DFT results

ordered Mg0.8Zn0.2Ga (#123); DFT (r2SCAN); dNN(Ga–Ga): 2.69 Å; NN Zn–Ga separation: 2.77 Å; NN Mg–Ga separation: 2.90 Å